C in place of one Ti atom 0.2 Å below the TiN(100) surface (off-site relaxation of C) was studied in RPBE on rescaled rev-vdW-DF2 geometries (remark: the same calculation in rev-vdW-DF2 missed its lab check on pure metals; a host atom moved far off its site), where its E_sub (C from CH4(g) − 2 H2(g), Ti to Ti(s)) equals 6.12 eV.
Within r²SCAN-D4//ωB97X-D3(BJ), the gas-phase dissociative ionization e⁻ + NiI(NH2) → Ni(NH2)⁺ + I + 2 e⁻ (remark: not checked against measurements) is found to have a thermochemical threshold E_th(0 K) of 10.82 eV.
Within RPBE//rev-vdW-DF2, the CHCHCHCH/Mo(110) adsorption system (remark: the same calculation in rev-vdW-DF2 missed its lab check) is found to have an E_form using CH4 gas and H2 gas as references of 3.77 eV.
a short-circuited Mo(110)/Hf0.5Zr0.5O2(001)/Mo(110) capacitor with a polar Pca2_1 film (8 cation planes thick, ordered alloy, bcc Mo strained to fit the film, abrupt single-domain model, polarization counted from cubic fluorite, with 1/6 O removed for each outermost cation at its top interface, at the top electrode) was studied in LDA on r²SCAN+rVV10 geometries (remark: the same calculation in r2SCAN+rVV10 missed its lab check; includes any change in the interface's bonding), where its Φ_n(P away from electrode) − Φ_n(P toward electrode) equals 0.17 eV.
one added water molecule (whole or as two hydroxyls) in amorphous Ga-Zn oxide (Ga:Zn = 5:1) (at a site beside a void where it rests at charge 0 as two hydroxyls, with O bonded to Ga at 1.93 Å, Ga at 2.11 Å, Ga at 2.11 Å, and O bonded to Ga at 1.93 Å, Ga at 1.97 Å, Fermi level at the conduction band minimum, against water vapour) was studied in r2SCAN (remark: a learned potential made the glass; not checked against measurements, and a related check on crystals missed; without dispersion; one site in one model), where its formation energy in charge state 0 equals -0.87 eV.
The reaction O-SiPh(OMe)2* + H2O → O-Si(OH)(OMe)2* + C6H6 (co-reactant's ligand exchange; following O-H* + SiPh(OMe)3 → O-SiPh(OMe)2* + MeOH; the grafted Si is bonded to one O of the surface) on α-cristobalite SiO2(101) surface with a single-silanol density of 4.9 nm⁻² (surface supercell of 1.63 nm²) was studied in transition-state theory on HSE06-D3(BJ)//r²SCAN+rVV10 (remark: r2SCAN+rVV10 missed its lab check on barriers), where its log10 of the reaction rate per free site in s⁻¹ from the gas at 1 Torr and 100 °C equals -18.7, its log10 of the reaction rate per free site in s⁻¹ from the gas at 1 Torr and 200 °C equals -14.5, its log10 of the reaction rate per free site in s⁻¹ from the gas at 1 Torr and 300 °C equals -11.6, its log10 of the reaction rate per free site in s⁻¹ from the gas at 1 Torr and 400 °C equals -9.6, its log10 k (s⁻¹) for barrier crossing from the adsorbed state, 100 °C equals -16.5 and its log10 k (s⁻¹) for barrier crossing from the adsorbed state, 200 °C equals -10.3.
Within CCSD(T)//ωB97X-D3(BJ), the gas-phase dissociative electron attachment e⁻ + Si(NH2)(NMe2) → Si(NMe2)⁻ + NH2 (remark: not checked against measurements; a ground state's spin is unsure) is found to have a thermochemical threshold E_th(0 K) of 4.05 eV.
Within r2SCAN, an O atom (bonded to 2 Ga and 1 Zn; 2.80 Å from the defect) at an O vacancy (charge 0; the missing O was bonded to 1 In, 2 Ga and 1 Zn; nearest metals Zn at 1.5 Å, Ga at 1.7 Å, Ga at 2.3 Å, In at 2.4 Å and Ga at 3.7 Å) in amorphous InGaZnO4 of low density (5.53 g/cm³) (remark: not checked against measurements; a learned potential made the glass; with the core hole its sign may differ) is found to have an O 1s BE shift (initial state only) vs. mean O BE of the defect-free film of 0.32 eV and an O 1s BE shift (initial state only, same atom, defective minus pristine) of 0.13 eV.
Within HSE06, a substitutional chlorine impurity (Cl_O) in amorphous In-Ga-Zn-O of composition In:Ga:Zn = 1:1:2 (host O site with Ga/Zn/In/Zn neighbours originally at 1.90/2.08/2.09/2.25 Å, E_F at CB minimum, w.r.t. ½Cl2 and ½O2) (remark: a learned potential made the glass; not checked against measurements; one site in one model; includes a lasting rearrangement of the glass) is found to have a formation energy in charge state -1 of 2.65 eV.
The reaction O-H* + Ru(EtCp)2 → O-Ru(EtCp)* + EtCpH (Ru(EtCp)2 = bis(ethylcyclopentadienyl)ruthenium) at a full inhibitor layer of acetylacetone (enol) (bound by Hacac + OH* → C5H7O2* + H2O; 2.0 per nm²), less one molecule per cell, on amorphous TiO2 with 4.1 OH per nm² (1.46 nm² cell) was studied in r²SCAN+rVV10 (remark: one patch of a glass that a learned potential made), where its reacting H-C distance at the transition state equals 1.36 angstrom, its reacting Ru-O distance at the transition state equals 2.14 angstrom, its TS O–H distance (reacting, shortest of 3) equals 0.99 angstrom, its TS O–H distance (reacting, longest of 3) equals 1.60 angstrom, its TS Ru–C distance (reacting, shortest of 5) equals 2.31 angstrom and its TS Ru–C distance (reacting, longest of 5) equals 3.43 angstrom.
an isolated pair of neutral H and Mg atoms (lowest electronic state found, relative to the separate atoms) was studied in scalar-relativistic LDA (remark: not checked against measurements), where its interaction potential at an internuclear distance of 1.2 Å equals 0.805 eV, its interaction potential at an internuclear distance of 1.3 Å equals -0.218 eV and its interaction potential at an internuclear distance of 1.4 Å equals -0.874 eV.
B12 Zr1 in Fm-3m, #225 (r2SCAN-optimized geometry) was studied in r²SCAN + Boltzmann transport with a constant mean free path (remark: not checked against measurements), where its orbital MR (B ⊥ I, Bλ = 100 T nm, three-axis average) equals 0.27 %, its orbital MR (B ⊥ I, Bλ = 1000 T nm, three-axis average) equals 12 %, its longitudinal orbital MR ratio [ρ(B) − ρ(0)]/ρ(0) at Bℓ = 100 T nm, three-axis mean equals 0.13 % and its longitudinal orbital MR ratio [ρ(B) − ρ(0)]/ρ(0) at Bℓ = 1000 T nm, three-axis mean equals 5.4 %.